Ti2VO6 (P42/mnm), neutral H interstitial, 36-atom cell, from the pure elements
functional: DFT-PBEsol
defect formation energy: 1.11 eV

orthorhombic Al2 Ga5 In1 N8 (No. 21), neutral indium self-interstitial (In_i), supercell size: 32 atoms, reference: pure elements
functional: r2SCAN+SOC
remark: doubtful: it includes the strain energy of another functional's geometry
defect formation energy: 9.80 eV

LiSr3TaO6 (R-3c), neutral Sr vacancy, 44-atom cell, from the pure elements
functional: MACE-MPA-0 (machine-learned potential)
defect formation energy: 4.85 eV

CsAuTeSe₂ (C2/c), neutral Au antisite on the Te site, 30-atom cell, from the pure elements
functional: DFT (LDA)
remark: doubtful: it includes the strain energy of another functional's geometry
defect formation energy: 0.66 eV

trigonal Ag3 C6 Cd1 N6 Rb1 (No. 149), neutral cadmium on the silver site (Cd_Ag), supercell size: 34 atoms, reference: pure elements
functional: DFT (LDA)
remark: doubtful: it includes the strain energy of another functional's geometry
defect formation energy: 0.55 eV

Mg2Ni3Si Laves phase, neutral nickel on the silicon site (Ni_Si), supercell size: 24 atoms, reference: pure elements
functional: DFT-r2SCAN
defect formation energy: 1.93 eV

Sr3Nb4O12 (Im-3), neutral Nb vacancy, 38-atom cell, from the pure elements
functional: optB88-vdW
remark: doubtful: it includes the strain energy of another functional's geometry
defect formation energy: 7.59 eV

monoclinic As1 Sc3 Te3 (No. 11), neutral arsenic-site vacancy (V_As), supercell size: 28 atoms, reference: pure elements
functional: MS-PBEl
remark: doubtful: it includes the strain energy of another functional's geometry
defect formation energy: 3.55 eV

CaPt7Bi2P2 (I4/mmm), neutral P vacancy, 24-atom cell, from the pure elements
functional: DFT-r2SCAN
defect formation energy: 3.35 eV

tetragonal Fe1 Mo1 Pt14 (No. 123), neutral molybdenum on the platinum site (Mo_Pt) (site 3 of 5), supercell size: 32 atoms, reference: pure elements
functional: DFT-r2SCAN
defect formation energy: -0.97 eV

monoclinic Al1 In1 P1 Sb1 (No. 11), neutral phosphorus on the antimony site (P_Sb), supercell size: 32 atoms, reference: pure elements
functional: MS0
remark: doubtful: it includes the strain energy of another functional's geometry
defect formation energy: 0.08 eV

tetragonal Au1 Fe1 Sc2 (No. 123), neutral iron-site vacancy (V_Fe), supercell size: 32 atoms, reference: pure elements
functional: MACE-MPA-0 (machine-learned potential)
defect formation energy: 0.69 eV

Sn3Ge2 (Cm), neutral Sn vacancy (site 1 of 6), 30-atom cell, Ge-rich
functional: PET-MAD-S 1.6 (machine-learned potential)
defect formation energy: 1.69 eV

Pt2Cu3Zn3 (Pmmm), neutral Cu vacancy (next to 2 Cu, 4 Pt and 6 Zn), 32-atom cell, from the pure elements
functional: DFT-r2SCAN
defect formation energy: 0.86 eV

Fr2NiCl6 (Fm-3m), neutral Cl vacancy, 36-atom cell, from the pure elements
functional: DFT-PBEsol
defect formation energy: 0.52 eV

hexagonal Ag2 Mg3 Sr1 (No. 191), neutral nitrogen interstitial (N_i), supercell size: 36 atoms, reference: pure elements
functional: DFT-HSE06
remark: doubtful: it includes the strain energy of another functional's geometry
defect formation energy: -0.50 eV

tetragonal P1 S1 U1 (No. 129), neutral sulfur on the phosphorus site (S_P), supercell size: 24 atoms, reference: pure elements
functional: DFT-PBEsol
defect formation energy: -0.34 eV

hexagonal N4 Nb3 Zr1 (No. 187), neutral niobium-site vacancy (V_Nb) (site 1 of 2), supercell size: 32 atoms, reference: pure elements
functional: DFT-r2SCAN
defect formation energy: 3.08 eV

Ni (Fm-3m), neutral Ni interstitial, 27-atom cell, from the pure elements
functional: DFT-r2SCAN
remark: doubtful: two programs disagree under PBEsol
defect formation energy: 5.91 eV

MgYAu4Al2 (R-3m), neutral Al vacancy, 32-atom cell, from the pure elements
functional: DFT-r2SCAN
defect formation energy: 1.19 eV

Y5SiSe4 (I4/m), neutral Se vacancy, 30-atom cell, from the pure elements
functional: PET-OMAD-S (machine-learned potential)
defect formation energy: 4.19 eV

trigonal As1 Pt1 (No. 164), neutral arsenic-site vacancy (V_As), As-rich limit, 36-atom supercell
functional: N12
remark: doubtful: it includes the strain energy of another functional's geometry
defect formation energy: 2.79 eV

monoclinic B2 Ba2 Pt7 Sr1 (No. 12), neutral barium-site vacancy (V_Ba), supercell size: 36 atoms, reference: pure elements
functional: BEEF-vdW
remark: doubtful: it includes the strain energy of another functional's geometry
defect formation energy: 1.67 eV

hexagonal Al1 Ca3 Na3 Sb4 (No. 186), neutral sodium-site vacancy (V_Na), supercell size: 44 atoms, reference: pure elements
functional: DFT (LDA)
remark: doubtful: it includes the strain energy of another functional's geometry
defect formation energy: 1.60 eV